DFT results

According to vdW-DF-C09, La2GeCN4F2 (#12) (remark: doubtful: the cell and its end members may not have kept one structure) has a formation energy referenced to the Cmcm phases of LaCN2F and LaGeN2F of 38.70 meV atom⁻¹.